{"formula": "Ac", "case": "(110) film, about 10 Å thick", "xc": "DFT (PBEsol)", "mean density of states in a window of roughly ±0.2 eV centred on EF [states/eV per atom]": 1.765}
{"formula": "Ti8C5", "sg": "R-3m", "xc": "WC", "mean density of states in a window of roughly ±0.4 eV centred on EF [states/eV per atom]": 0.522}
{"formula": "Fe3CoNi4", "sg": "Pm", "xc": "PET-OMat-S (machine-learned potential)", "cell volume per atom [Å³ per atom]": 10.6}
{"formula": "orthorhombic Cd₃SSe₂(001) surface", "sg": "#71", "case": "11.8 Å thick", "xc": "TPSS", "calculated E_gap [eV]": 0.00}
{"formula": "cubic Ti₄Pt₄Sn₃Pb", "sg": "#215", "xc": "DFT (PBEsol)", "me* [m_0]": 0.60}
{"formula": "GeSiO4", "sg": "Pmn21", "case": "(100) surface, 8.3 Å film", "xc": "DFT (PBEsol)", "avg. NN distance rNN [Å]": 1.762, "extent of the slab's atomic coordinates along the surface normal [Å]": 7.569, "shortest interatomic distance [Å]": 1.668}
{"formula": "Cs2SiAsP", "sg": "Ima2", "case": "neutral P-on-As antisite, 30-atom cell", "xc": "HSE06@PBE", "calculated widest band gap in the vicinity of the Fermi level [eV]": 1.928, "calculated HOMO-LUMO energy gap ΔEHL [eV]": 1.928}
{"formula": "monoclinic Co₅Pt(001) surface", "sg": "#10", "case": "12.2 Å thick", "xc": "DFT (PBEsol)", "avg. NN distance rNN [Å]": 2.443, "extent of the slab's atomic coordinates along the surface normal [Å]": 10.28, "shortest interatomic distance [Å]": 2.394}
{"formula": "cubic BaTiO₃", "sg": "#221", "xc": "DFT (PBE)", "density ρ [g/cm^3]": 5.978, "avg. NN distance rNN [Å]": 2.174, "lattice constant a [Å]": 4.016, "mean nearest-neighbour (NN) distance of barium for a coordination number of 12 [Å]": 2.840, "experiment": "density 6.02 g/cm³ (cubic), a = 4.012 Å (perovskite)"}
{"formula": "GaBAsSb", "sg": "R3m", "xc": "DFT (PBEsol)", "B0 [GPa]": 84}
{"formula": "Al6P5N", "sg": "P31m", "case": "neutral H interstitial, 36-atom cell, from the pure elements", "xc": "MACE-MPA-0 (machine-learned potential)", "E_form [eV]": 0.83}
{"formula": "MgO", "sg": "Fm-3m", "case": "(110) surface, 9.0 Å film", "xc": "HSE06@PBE", "calculated minimum vertical band gap [eV]": 3.617, "experiment": "bulk MgO (rock-salt, Fm-3m): band gap 7.8 eV (approximate)"}
{"formula": "monoclinic ordered In₀.₅Ga₀.₂₅Al₀.₂₅Sb(010) surface", "sg": "#8", "case": "9.1 Å thick", "xc": "PBEsol0", "calculated minimum vertical band gap [eV]": 2.166}
{"formula": "As4Se3S3", "case": "sheet", "xc": "DFT (PBEsol)", "me* [m_0]": 0.89}
{"formula": "monoclinic TiVCo₂Si₂(010) surface", "sg": "#11", "case": "5.5 Å thick", "xc": "DFT (PBEsol)", "mean density of states in a window of roughly ±0.2 eV centred on EF [states/eV per atom]": 1.351}
{"formula": "cubic Mg₂Si", "sg": "#225", "case": "Sb incorporated on the Mg sublattice, site fraction 1/32", "xc": "PBE+D3(BJ)", "remark": "doubtful: it includes the strain energy of another functional's geometry", "substitutional energy [eV]": 1.55}
{"formula": "triclinic ordered Sc₀.₈Al₀.₁Ga₀.₁N", "sg": "#2", "xc": "DFT-LDA", "calculated E_gap [eV]": 0.26}
{"formula": "monoclinic ordered Co₂Si₀.₅Ge₀.₅(010) surface", "sg": "#11", "case": "7.4 Å thick", "xc": "DFT (PBEsol)", "γ_surf [J m⁻²]": 2.41}
{"formula": "rhombohedral Cd₃In(101̄0) surface", "sg": "#166", "case": "5.8 Å thick", "xc": "DFT (PBE)", "mean density of states in a window of roughly ±0.2 eV centred on EF [states/eV per atom]": 0.384}
{"formula": "rhombohedral Al₂O₃(112̄0) surface", "sg": "#148", "case": "7.2 Å thick", "xc": "PBE0@PBE", "calculated E_gap [eV]": 6.09, "experiment": "bulk Al2O3 (phase not stated): band gap 8.7 eV"}
{"formula": "Ru5Si3", "sg": "Pbam", "case": "(100) surface, 7.8 Å film", "xc": "BLYP", "remark": "doubtful: it includes the strain energy of another functional's geometry", "γ_surf [J m⁻²]": 1.71}
{"formula": "MoPt2-type VPt₂(001) surface", "case": "8.4 Å thick", "xc": "DFT (PBE)", "workfunction [eV]": 5.18}
{"formula": "hexagonal FeSb(112̄0) surface", "sg": "#194", "case": "6.0 Å thick", "xc": "PET-OMat-S (machine-learned potential)", "γ_surf [J m⁻²]": 1.12}
{"formula": "Pb2STe", "sg": "R-3m", "xc": "DFT (r2SCAN)", "lattice constant a [Å]": 4.423, "c-axis length [Å]": 21.62}